formula & symmetry & case & method & remark & result \\
\hline
Zr5Te4 & I4/m & r2SCAN structure & LAK + Boltzmann transport with a constant mean free path & the same calculation in r2SCAN missed its lab check & Hall carrier density at 295 K from the absolute value of the average Hall coefficient 4.71 ×10²² cm⁻³; μ_Hall/ℓ (T = 295 K, MFP ℓ in nm) 0.526 cm²/Vs \\
the gas-phase ion-pair formation e⁻ + C2F5COF → CF3CF2CO⁺ + F⁻ + e⁻ & - & parent molecule: pentafluoropropionyl fluoride & ωB97M-V//ωB97X-D3(BJ) & not checked against measurements & Eth (thermochemical, 0 K) 10.23 eV \\
the reaction Mo(NH2)F5* → Mo(NH2)F4* + F* on Mo/N-terminated β-Mo2N(001) & - & - & rev-vdW-DF2 & this method missed its lab check & activation energy from the adsorbed reactant 0.22 eV \\
β-Ga2O3(010) slab with a fluorinated surface holding 11.6 F per nm² & - & ligand transfer F* + SiCl4 → Cl* + SiFCl3, which hands Cl to a top Ga atom (originally bonded to 3 F and 2 O; already with 2 Cl in place of as many F), simulation cell with a 1.37 nm² cross-section parallel to the surface & transition-state theory on r2SCAN+rVV10 & this method missed its lab check on barriers; the surface is metastable, as it has a lower form & log10 of the rate in s⁻¹ at which a free site reacts over the barrier with the gas at 1 Torr, 150 °C -18.1; log10 of the rate in s⁻¹ at which a free site reacts over the barrier with the gas at 1 Torr, 250 °C -14.4; log10 of the rate in s⁻¹ at which a free site reacts over the barrier with the gas at 1 Torr, 350 °C -11.9; log10 of the surface reaction rate constant in s⁻¹ at 150 °C, from the adsorbed state -14.1; log10 of the surface reaction rate constant in s⁻¹ at 250 °C, from the adsorbed state -9.0; log10 of the surface reaction rate constant in s⁻¹ at 350 °C, from the adsorbed state -5.6 \\
CH4 on Ni-terminated δ-Ni2Si(100), indexed with b < a < c & - & - & optB88-vdW//rev-vdW-DF2 & the same calculation in rev-vdW-DF2 missed its lab check on binding energies & adsorption free energy in the harmonic approximation at 200 °C and 10 Pa 0.65 eV; adsorption free energy in the harmonic approximation at 300 °C and 10 Pa 0.82 eV; adsorption free energy in the harmonic approximation at 400 °C and 10 Pa 1.00 eV \\
hydroxylated α-cristobalite SiO2(101) (single silanols, 4.9 OH/nm²) & - & surface O atom (bonded to H and Si, and to Ru of the adsorbate; level with the adsorbate-free surface's top heavy atom) beside the adsorbed product of the step O-Ru(C5H5)(CO)2* + H2O → O-Ru(OH)(CO)2* + CpH (earlier: RuCpEt(CO)2 binds at O-H and loses Et as C2H6), surface coverage 0.61 nm⁻² & PBEsol ΔSCF on r2SCAN+rVV10 geometries & its lab check passed, but had no case like this; the product may have lower forms & EB(O 1s) (adsorbate-free surface E_vac = 0, calibrated to one experimental line) 539.49 eV; O 1s binding energy shift relative to the substrate peak 1.55 eV \\
amorphous In-Ga-O with In:Ga = 1:5 & - & Ga atom (bonded to 4 O; 3.88 Å from the defect) at an O vacancy holding one H (charge -1; as H on metal; the missing O was bonded to 1 In and 2 Ga; nearest metals Ga at 1.9 Å, In at 2.0 Å, Ga at 2.4 Å, Ga at 3.4 Å and Ga at 3.6 Å) & HSE06 on r2SCAN geometries & such values missed their lab check; a learned potential made the glass; metals trap two of the electrons, and in HSE06 such forms are almost never as stable as charge +1 & ⁷¹Ga quadrupole coupling C_Q (eQV_zz/h) 26.5 MHz \\
gaseous SbBr2⁻ & - & triplet, anion of: antimony dibromide & r2SCAN-D4//ωB97X-D3(BJ) & a ground state's spin is unsure & electronic energy difference (singlet minus triplet) 0.16 eV \\